clean α-Al2O3(0001), surface Al atom (bonded to 3 O, and to O of the adsorbate; 0.4 Å above the adsorbate-free surface's top heavy atom) beside intact adsorbed AlMe2(OiPr), coverage = 0.73/nm2; r²SCAN on r²SCAN+rVV10 geometries (remark: at best metastable, as a reacted form is lower); Bader charge of Al (ground state) 2.48 e; Bader charge of Al (with the core hole, counting its charge) 2.94 e
wurtzite AlN, interstitial O atom, q = 0; r²SCAN; Bader charge of Al (one atom 4.0 Å from the defect's centre) 2.40 e; Bader charge of N (one atom 4.3 Å from the defect's centre) -2.41 e
pristine NiAl(110), surface Al atom (bonded to 6 Ni and 3 Al, and to F and C of the adsorbate; 0.1 Å above the adsorbate-free surface's top heavy atom) beside reacted hexafluorobutadiene (split into 2 × F (on Al) and C4F4 (on Al and Ni)), coverage = 1.08/nm2; r²SCAN on r²SCAN+rVV10 geometries (remark: other products may be lower); Bader charge of Al (ground state) 1.96 e; Bader charge of Al (with the core hole, counting its charge) 0.80 e
pristine RuAl(110), surface Al atom (bonded to 6 Ru and 2 Al, and to F of the adsorbate; 0.1 Å above the adsorbate-free surface's top heavy atom) beside reacted SF6 (split into F3S (on Ru), 2 × F (on Al and Ru) and F (on Al)), coverage = 1.00/nm2; r²SCAN on r²SCAN+rVV10 geometries (remark: other products may be lower); Bader charge of Al (ground state) 1.91 e; Bader charge of Al (with the core hole, counting its charge) 0.73 e
clean Al(111) surface, surface Al atom (bonded to 2 Al, and to O and Mo of the adsorbate; 2.2 Å above the adsorbate-free surface's top heavy atom) beside the adsorbed product of the step MoO2Cl* → MoO2* + Cl* (earlier: MoO2Cl2 dissociates at its bond to Cl), coverage = 0.91/nm2; r²SCAN on r²SCAN+rVV10 geometries (remark: the product may have lower forms); Bader charge of Al (ground state) 0.90 e; Bader charge of Al (with the core hole, counting its charge) 0.46 e
clean Cu(111) surface, Al atom (bonded to 3 C, and to 3 Cu of the surface) of intact adsorbed AlMe3, coverage = 1.14/nm2; r²SCAN on r²SCAN+rVV10 geometries; Bader charge of Al (ground state) 2.19 e; Bader charge of Al (with the core hole, counting its charge) 1.69 e; adsorbate's gain of Bader electrons with the core hole (which overstates the charge transfer) 1.10